{"compound": "CdInO₄Sc", "space_group": "R3m, rhombohedral", "system": "neutral V_Cd defect, 49-atom supercell, elemental reference states", "method": "PBE", "remark": "doubtful: it includes the strain energy of another functional's geometry", "defect formation energy [eV]": 5.40}
{"compound": "(110) Ga₂LiPd surface", "space_group": "Fm3̄m, cubic", "system": "slab thickness = 6.6 Å", "method": "rev-vdW-DF2", "electron work function [eV]": 4.29}
{"compound": "Fe2GaN", "space_group": "P21", "system": "(100) surface, 8.1 Å film", "method": "PBEsol", "surface energy σ [J/m2]": 1.15}
{"compound": "Cd5S2SeTe2", "space_group": "R3m", "system": "(11-20) surface, 8.7 Å film", "method": "SevenNet-l3i5 (machine-learned potential)", "surface energy σ [J/m2]": 0.19}
{"compound": "GaAlNP", "space_group": "P3m1", "system": "(11-20) surface, 5.3 Å film", "method": "PBEsol", "IP [eV]": 5.44}
{"compound": "GePd₂PtSi₃Ti", "space_group": "Pm, monoclinic", "method": "PBE", "remark": "doubtful: it includes the strain energy of another functional's geometry", "E_mix (ref. TiPt₃Si₃Ge and TiPd₃Si₃Ge, both Pm) [meV atom⁻¹]": 17.73}
{"compound": "CGeSi₂", "space_group": "Cm, monoclinic", "system": "As_Ge defect (site 3 of 4), 1 in every 8 substituted", "method": "r²SCAN", "near-Fermi-level density of states (DOS, window half-width ≈ 0.4 eV) [states/eV per atom]": 0.127}
{"compound": "M'-yttrium tantalate", "system": "neutral Hᵢ defect, 24-atom supercell", "method": "PBEsol", "maximum host-atom displacement Δr_max [angstrom]": 0.189}
{"compound": "(110) lithium aluminum hydride surface", "space_group": "P4̄3m, cubic", "system": "slab thickness = 11.3 Å", "method": "HSE06", "computed Eg (direct) [eV]": 5.035}
{"compound": "SSb₆Te₈", "space_group": "C2/m, monoclinic", "system": "2D sheet, 2-layer slab", "method": "PBE+D3(BJ)", "mean nearest-neighbour distance [angstrom]": 2.981, "geometric thickness (center to center of the outermost atoms) [angstrom]": 17.34, "mean interlayer distance [angstrom]": 9.969}
{"compound": "monoclinic copper germanium sulfide", "space_group": "Cc, monoclinic", "method": "PBEsol", "closest atom–atom distance [angstrom]": 2.229}
{"compound": "(100) CNTi₂V₂ surface", "space_group": "C2/m, monoclinic", "system": "slab thickness = 6.8 Å", "method": "r²SCAN", "total magnetic moment per atom [μB per atom]": 0.20}
{"compound": "1T-hafnium disulfide", "space_group": "P3̄m1, trigonal", "system": "2D sheet, 1-layer-thick film", "method": "PBE+D3(BJ)", "mean nearest-neighbour distance [angstrom]": 2.541, "geometric thickness (center to center of the outermost atoms) [angstrom]": 2.907, "unit-cell edge length a [angstrom]": 3.610}
{"compound": "AsSb₂Sc₃Se₃Te₆", "system": "2D sheet", "method": "rSCAN", "remark": "doubtful", "IP [eV]": 6.17}
{"compound": "HfNCl", "space_group": "R-3m", "system": "neutral Hf vacancy, under +1.6% of biaxial strain in the (0001) plane (on the ordered crystal's own axes), 24-atom cell, from the pure elements", "method": "r²SCAN+rVV10", "remark": "doubtful: it includes the strain energy of another functional's geometry", "defect formation energy [eV]": 12.52}
{"compound": "ordered Hf₀.₆Zr₀.₄S₁.₈Se₀.₂", "space_group": "Cm, monoclinic", "method": "PET-OMat-S+D3(BJ) (machine-learned potential)", "volume [Å3/atom]": 22.0}